* TiCl4 adsorbed on GaN(0001), with three Cl for every four top Ga atoms, coverage 0.95 per nm², intact: ωB97M-V//r2SCAN+rVV10 (remark: not checked against measurements; the slab has an unscreened polarization field) energy of adsorption, negative when adsorption is favorable -0.43 eV
* GaEt3 adsorbed on amorphous HfO2 with 6.7 OH per nm², coverage 0.84 per nm², intact: HSE06-D3//r2SCAN+rVV10 (remark: not checked against measurements; one small patch, and a learned potential made the glass) energy of adsorption, negative when adsorption is favorable -1.57 eV
* HCl on the (321) surface of molybdenum: rev-vdW-DF2 (remark: this method missed its lab check; some starts fell apart, so it may be short-lived) Ead (negative = bound) -0.41 eV
* B2H6 adsorbed on Si0.5Ge0.5(100)-(2×1), with one H on each dimer atom, coverage 0.82 per nm², intact: r2SCAN+rVV10 (remark: not checked against measurements; one random arrangement of the alloy) energy of adsorption, negative when adsorption is favorable -0.20 eV
* atomic N adsorbed on a-Al2O3 with 7.2 OH nm⁻², adsorbate density 0.90 nm^-2: rev-vdW-DF2//r2SCAN+rVV10 (remark: not checked against measurements; one small patch, and a learned potential made the glass; the surface is metastable, as it has a lower form; at best metastable, as a reacted form is lower in r2SCAN+rVV10; a bond of the surface opens) energy of adsorption, negative when adsorption is favorable -1.34 eV, ΔE_ads relative to ½ N2(g) 3.81 eV
* Mo(PF3)6 on Si-terminated Mo3Si(110) with 8.9 preadsorbed Si atoms per nm², in-plane cell area 2.03 nm²: optB88-vdW//rev-vdW-DF2 (remark: the same calculation in rev-vdW-DF2 missed its lab check on clean surfaces) Ead (negative = bound) -0.81 eV, weakening of adsorption relative to the clean surface (positive if weaker) -0.11 eV
* CO/anatase-TiO2(101), clean surface, non-dissociative adsorption, θ = 0.86 nm⁻²: RPA+rSE@PBEsol//r2SCAN+rVV10 (remark: this method missed its lab check) energy of adsorption, negative when adsorption is favorable -0.56 eV
* acetic acid adsorbed on Si(100)-(2×1), with one OH and one H on each dimer, and every OH on the same side of the row, non-dissociative adsorption, θ = 0.85 nm⁻²: rev-vdW-DF2//r2SCAN+rVV10 (remark: not checked against measurements; at best metastable, as a reacted form is lower in r2SCAN+rVV10) energy of adsorption, negative when adsorption is favorable -0.74 eV
* SiClF3 adsorbed on Si-terminated tetragonal MoSi2(112): rev-vdW-DF2 (remark: this method missed its lab check) Ead (negative = bound) -0.28 eV, energy of formation from HF(g), SiH4(g), HCl(g) and H2(g) -4.92 eV
* Co(CO)3(NO) adsorbed on the α-quartz SiO2 (0001) surface (9.7 geminal silanols nm⁻²), non-dissociative adsorption, θ = 0.70 nm⁻²: HSE06-D3//r2SCAN+rVV10 (remark: the same calculation in r2SCAN+rVV10 missed its lab check) energy of adsorption, negative when adsorption is favorable -0.43 eV
* AlH2Br adsorbed on the Al-terminated (110) surface of γ-TiAl: r2SCAN+rVV10//rev-vdW-DF2 (remark: the same calculation in rev-vdW-DF2 missed its lab check; a bond is so stretched that an adsorbate may be little more than its pieces; the slab's lower magnetic state isn't used) Ead (negative = bound) -2.42 eV, formation energy w.r.t. Al(s) + HBr(g) + H2(g) -2.52 eV
* atomic N adsorbed on bare NiSi(010), in the setting Pnma, whose b is the shortest axis, adsorbate density 0.89 nm^-2: rev-vdW-DF2 (remark: not checked against measurements; the thin slab distorts; the surface is metastable, as it has a lower form) energy of adsorption, negative when adsorption is favorable -6.22 eV, ΔE_ads relative to ½ N2(g) -1.06 eV
* N2O on 4H-SiC(0001) terminated by one OH group per surface Si atom, non-dissociative adsorption, θ = 1.02 nm⁻²: RPBE-D3//r2SCAN+rVV10 (remark: not checked against measurements; an idealized termination) energy of adsorption, negative when adsorption is favorable -0.18 eV
* Zr(NMe2)4 adsorbed on β-Si3N4(0001) with 6.0 F and 6.0 NH per nm², non-dissociative adsorption, θ = 0.67 nm⁻²: RPBE-D3//r2SCAN+rVV10 (remark: not checked against measurements; at best metastable, as a reacted form is lower in r2SCAN+rVV10) energy of adsorption, negative when adsorption is favorable -0.63 eV
* tricarbonyl(2,3-dimethylbutadiene)ruthenium adsorbed on bare monoclinic WO3(001), non-dissociative adsorption, θ = 0.92 nm⁻²: rev-vdW-DF2//r2SCAN+rVV10 (remark: not checked against measurements) energy of adsorption, negative when adsorption is favorable -0.80 eV
* O2/Ru(0001) with 1.3 preadsorbed C6H5C2H5 per nm², 1.59 nm² cell, PhEt: ethylbenzene: rev-vdW-DF2 (remark: this method missed its lab check on clean surfaces; an adsorbed state may be short-lived) Ead (negative = bound) -2.23 eV